Mg₂RhAl₂In [C2/m, No. 12] was studied in PET-MAD-S 1.6 (machine-learned potential), where its polycrystalline shear modulus in the Voigt-Reuss-Hill approximation equals 49.67 GPa, its modulus of elasticity (Hill average) equals 124.5 GPa, its maximum zone-centre phonon frequency ω_max of the modelled cell equals 413.9 cm⁻¹, its Poisson's ratio (Voigt–Reuss–Hill average) equals 0.253, its longitudinal sound speed in the polycrystalline material equals 5.532 km/s and its shear sound speed (polycrystalline) equals 3.181 km/s.
Within DFT (PBEsol), SrSnP₂O₈ [C2/m, No. 12] is found to have a polycrystalline shear modulus in the Voigt-Reuss-Hill approximation of 43.62 GPa, a modulus of elasticity (Hill average) of 108.0 GPa, a Poisson's ratio (Voigt–Reuss–Hill average) of 0.239, a longitudinal sound speed in the polycrystalline material of 5.554 km/s and a shear sound speed (polycrystalline) of 3.254 km/s.
Within PET-OMat-S (machine-learned potential), ZrNiSi [P6₃mc, No. 186] is found to have a polycrystalline shear modulus in the Voigt-Reuss-Hill approximation of 90.96 GPa, a modulus of elasticity (Hill average) of 227.0 GPa, an elastic stiffness c11 of 271.0 GPa, an elastic stiffness c12 of 100.4 GPa, an elastic stiffness c13 of 98.14 GPa and an elastic stiffness c33 of 222.3 GPa.
TaTiRu₃Co₃ [P4mm, No. 99] was studied in DFT (PBEsol), where its polycrystalline shear modulus in the Voigt-Reuss-Hill approximation equals 120.7 GPa, its modulus of elasticity (Hill average) equals 315.2 GPa, its elastic stiffness c11 equals 369.9 GPa, its elastic stiffness c12 equals 222.5 GPa, its elastic stiffness c13 equals 219.9 GPa and its elastic stiffness c33 equals 376.3 GPa.
VMo₅Al₂ [P4̄m2, No. 115] was studied in SevenNet-0 (machine-learned potential), where its polycrystalline shear modulus in the Voigt-Reuss-Hill approximation equals 79.05 GPa, its modulus of elasticity (Hill average) equals 211.6 GPa, its elastic stiffness c11 equals 378.4 GPa, its elastic stiffness c12 equals 149.7 GPa, its elastic stiffness c13 equals 159.4 GPa and its elastic stiffness c33 equals 284.8 GPa.
Within PET-OMAD-S (machine-learned potential), NbZr₅C₆ [P3̄m1, No. 164] is found to have a polycrystalline shear modulus in the Voigt-Reuss-Hill approximation of 152.2 GPa, a modulus of elasticity (Hill average) of 374.0 GPa, an elastic stiffness c11 of 421.4 GPa, an elastic stiffness c12 of 120.5 GPa, an elastic stiffness c13 of 145.1 GPa and an elastic stiffness c33 of 404.0 GPa.
Within MACE-MPA-0 (machine-learned potential), LiNaNb₂O₆ [Pmm2, No. 25] is found to have a polycrystalline shear modulus in the Voigt-Reuss-Hill approximation of 43.30 GPa, a modulus of elasticity (Hill average) of 108.4 GPa, a Poisson's ratio (Voigt–Reuss–Hill average) of 0.251, a longitudinal sound speed in the polycrystalline material of 5.814 km/s, a shear sound speed (polycrystalline) of 3.350 km/s and a Debye temperature (elastic) of 466.1 K.
CdHgZn4Se6 [P3m1] was studied in Stillinger-Weber (force field), where its polycrystalline shear modulus in the Voigt-Reuss-Hill approximation equals 27.06 GPa, its modulus of elasticity (Hill average) equals 70.81 GPa, its elastic stiffness c11 equals 109.1 GPa, its elastic stiffness c12 equals 46.64 GPa, its elastic stiffness c13 equals 38.02 GPa and its elastic stiffness c33 equals 93.82 GPa.
Within PET-OMAD-S (machine-learned potential), Sr₄H₅F₃ [P4̄3m, No. 215] is found to have a polycrystalline shear modulus in the Voigt-Reuss-Hill approximation of 25.19 GPa, a modulus of elasticity (Hill average) of 64.27 GPa, a maximum zone-centre phonon frequency ω_max of the modelled cell of 921.0 cm⁻¹, an enthalpy of mixing ΔH_mix from the Fm3̄m end members SrF₂ and SrH₂ of 8.787 meV atom⁻¹, a Poisson's ratio (Voigt–Reuss–Hill average) of 0.276 and a longitudinal sound speed in the polycrystalline material of 4.779 km/s.
Na₄Br₃F [Pm3̄m, No. 221] was studied in DFT (PBEsol), where its polycrystalline shear modulus in the Voigt-Reuss-Hill approximation equals 13.55 GPa, its modulus of elasticity (Hill average) equals 34.10 GPa, its maximum zone-centre phonon frequency ω_max of the modelled cell equals 196.6 cm⁻¹, its Poisson's ratio (Voigt–Reuss–Hill average) equals 0.258, its longitudinal sound speed in the polycrystalline material equals 3.665 km/s and its shear sound speed (polycrystalline) equals 2.094 km/s.
Li3ClI2 [Imm2] was studied in PET-OMat-S+D3(BJ) (machine-learned potential), where its polycrystalline shear modulus in the Voigt-Reuss-Hill approximation equals 6.36 GPa, its modulus of elasticity (Hill average) equals 17.25 GPa, its Poisson's ratio (Voigt–Reuss–Hill average) equals 0.357, its longitudinal sound speed in the polycrystalline material equals 2.975 km/s, its shear sound speed (polycrystalline) equals 1.404 km/s and its Debye temperature (elastic) equals 157.6 K.
Within optPBE-vdW, Na₂YScSe₂S₂ [P2/m, No. 10] is found to have a polycrystalline shear modulus in the Voigt-Reuss-Hill approximation of 30.72 GPa, a modulus of elasticity (Hill average) of 75.36 GPa, a maximum zone-centre phonon frequency ω_max of the modelled cell of 274.9 cm⁻¹, an enthalpy of mixing ΔH_mix from the P2/m end members Na₂YScSe₄ and Na₂YScS₄ of 4.982 meV atom⁻¹, a Poisson's ratio (Voigt–Reuss–Hill average) of 0.227 and a longitudinal sound speed in the polycrystalline material of 4.916 km/s.
Within MACE-MPA-0 (machine-learned potential), Ba5In [P4/mmm] is found to have a polycrystalline shear modulus in the Voigt-Reuss-Hill approximation of 6.88 GPa, a modulus of elasticity (Hill average) of 17.55 GPa, an elastic stiffness c11 of 23.94 GPa, an elastic stiffness c12 of 7.55 GPa, an elastic stiffness c13 of 10.09 GPa and an elastic stiffness c33 of 15.62 GPa.
Within MACE-MPA-0 (machine-learned potential), Ti₄IrPt [P4/mmm, No. 123] is found to have a polycrystalline shear modulus in the Voigt-Reuss-Hill approximation of 76.32 GPa, a modulus of elasticity (Hill average) of 203.1 GPa, an elastic stiffness c11 of 281.1 GPa, an elastic stiffness c12 of 170.2 GPa, an elastic stiffness c13 of 156.1 GPa and an elastic stiffness c33 of 269.0 GPa.
Within SevenNet-l3i5 (machine-learned potential), Zr3Ti3AgIn [R3] is found to have a polycrystalline shear modulus in the Voigt-Reuss-Hill approximation of 24.33 GPa, a modulus of elasticity (Hill average) of 67.40 GPa, a maximum zone-centre phonon frequency ω_max of the modelled cell of 176.0 cm⁻¹, an enthalpy of mixing ΔH_mix from the Pm3̄ end members Zr₆AgIn and Ti₆AgIn of 18.07 meV atom⁻¹, a Poisson's ratio (Voigt–Reuss–Hill average) of 0.385 and a longitudinal sound speed in the polycrystalline material of 4.421 km/s.
MgHfO₃ [R3c, No. 161] was studied in PET-OMAD-S (machine-learned potential), where its polycrystalline shear modulus in the Voigt-Reuss-Hill approximation equals 91.07 GPa, its modulus of elasticity (Hill average) equals 230.4 GPa, its elastic stiffness c11 equals 297.0 GPa, its elastic stiffness c12 equals 123.9 GPa, its elastic stiffness c13 equals 97.99 GPa and its elastic stiffness c33 equals 246.6 GPa.